DFT results

Crystal & Space group & Theory & Remark & Result \\
\hline
hexagonal Li$_2$AuAs & P6$_3$/mmc, No. 194 & r²SCAN & - & density 7.04 g/cc; formation energy with respect to competing phases 13 meV per atom; cohesive energy (E$_{coh}$) 2.99 eV atom⁻¹; DOS at the Fermi level 0.06 per eV per atom \\
SmBi2O4I & P4/mmm & r2SCAN+rVV10 & 4f moments left out & net magnetic moment μ 0.00 μB/atom \\
CsBaAsP6 & P21/m & GGA-PBEsol & - & heat of formation -0.45 eV atom⁻¹ \\
ZrNiCuAl & F-43m & r2SCAN+rVV10 & - & heat of formation -0.51 eV atom⁻¹ \\
A15 Ta3Au & Pm-3n & r²SCAN & - & max. atomic moment 0.07 Bohr magnetons; net magnetization 0.07 T; spin polarization ratio at the Fermi energy (absolute value) 2 %; lowest energy among non-FM spin configurations, referenced to FM 1 meV per magnetic atom \\
RbGaO2 & Cmce & PET-MAD, harmonic (on a structure that the potential relaxed and DFT didn't) & - & frequency of the softest zone-centre optic mode with a machine-learning interatomic potential (negative when imaginary) 52 cm⁻¹; ML-potential frequency of the top Gamma-point phonon excluding the LO shift 817 cm⁻¹; phonon ω$_{min}$ over cell-doubling q (ML potential, < 0 if imaginary) 25 cm⁻¹; most negative phonon frequency (MLIP, 0 if no imaginary modes) 0 cm⁻¹; highest phonon frequency from a machine-learned interatomic potential 819 cm⁻¹; MLIP-predicted mean phonon wavenumber 289 cm⁻¹ \\
rhombohedral FeRhF$_6$ & R$\bar{3}$, No. 148 & r²SCAN & - & formation energy with respect to competing phases 19 meV per atom \\
orthorhombic PtThO$_4$ & P2$_1$2$_1$2, No. 18 & r2SCAN+rVV10 & - & heat of formation -2.17 eV atom⁻¹ \\